DFT results

- Mo5SiP2 [Immm]: r2SCAN meta-GGA shortest Mo–P bond length 2.38 Å, shortest Mo–Si bond length 2.71 Å